Computed values

formula, symmetry, functional, result
EuHg3, P63/mmc, r2SCAN, DOS(EF) (with SOC) 0.61 per eV per atom
Ba2IrZn2, C2/m, r2SCAN, DOS(EF) (with SOC) 0.53 per eV per atom
Hf-Pd-Al compound Hf2Pd2Al, "P4/mbm, No. 127", r2SCAN, DOS(EF) (with SOC) 0.52 per eV per atom
CsRb2CeI8, P2/m, r²SCAN+rVV10, DOS(EF) (with SOC) 0.28 per eV per atom
Y4ZnTe3, Cmmm, r²SCAN+rVV10, DOS(EF) (with SOC) 0.33 per eV per atom
Ta-W-Ni compound TaWNi14, "P4/mmm, No. 123", r2SCAN, DOS(EF) (with SOC) 0.79 per eV per atom; SOC-corrected cohesive energy 5.01 eV atom⁻¹
Ba-Ir-Ag compound Ba5IrAg2, "C2/c, No. 15", r2SCAN, DOS(EF) (with SOC) 0.57 per eV per atom
calcium copper vanadium telluride (CaCuVTe3), "P2_1/m, No. 11", r²SCAN+rVV10, DOS(EF) (with SOC) 0.52 per eV per atom
nickel gold telluride (Ni3Au3Te8), "R-3m, No. 166", r²SCAN+rVV10, DOS(EF) (with SOC) 0.59 per eV per atom
Sr-Ir-Au compound Sr3IrAu, "C2/m, No. 12", r2SCAN, DOS(EF) (with SOC) 0.66 per eV per atom
RhIr5, P4/mmm, r2SCAN, DOS(EF) (with SOC) 0.91 per eV per atom; SOC-corrected cohesive energy 6.22 eV atom⁻¹
iron palladium telluride (Fe4Pd15Te), "P4/mmm, No. 123", r2SCAN, DOS(EF) (with SOC) 0.61 per eV per atom
barium bismuth telluride (Ba7BiTe5), "Cmcm, No. 63", r²SCAN+rVV10, DOS(EF) (with SOC) 0.17 per eV per atom
Pd-Au-Bi compound Pd9AuBi2, "P4/mmm, No. 123", r2SCAN, DOS(EF) (with SOC) 0.52 per eV per atom
V4AuSiC2, P-6m2, r2SCAN, DOS(EF) (with SOC) 0.59 per eV per atom
La-Ni-Pt compound La2NiPt, "P2_1/m, No. 11", r2SCAN, DOS(EF) (with SOC) 0.75 per eV per atom; SOC-corrected cohesive energy 5.11 eV atom⁻¹
Y4SiTe3, Cmmm, r²SCAN+rVV10, DOS(EF) (with SOC) 0.39 per eV per atom
Rh5IrPd2, I4/mmm, r2SCAN, DOS(EF) (with SOC) 1.28 per eV per atom
Sm2Ir3Ge5, Ibam, r2SCAN, DOS(EF) (with SOC) 0.33 per eV per atom
barium calcium gold germanide (Ba2CaAu4Ge3), "P-4m2, No. 115", r2SCAN, DOS(EF) (with SOC) 0.42 per eV per atom
hafnium niobium sulfide (HfNbS4), "P2/m, No. 10", r²SCAN+rVV10, DOS(EF) (with SOC) 0.38 per eV per atom; SOC-corrected cohesive energy 5.65 eV atom⁻¹
Ca-Pt-Cu compound Ca8Pt2Cu, "Cm, No. 8", r2SCAN, DOS(EF) (with SOC) 0.70 per eV per atom; SOC-corrected cohesive energy 3.20 eV atom⁻¹
V-Pt-Zn compound VPt2Zn, "I4/mmm, No. 139", r2SCAN, DOS(EF) (with SOC) 0.63 per eV per atom; SOC-corrected cohesive energy 4.69 eV atom⁻¹
magnesium rhodium iridium oxide (MgRhIrO6), "P-31c, No. 163", r2SCAN, DOS(EF) (with SOC) 0.58 per eV per atom; SOC-corrected cohesive energy 4.61 eV atom⁻¹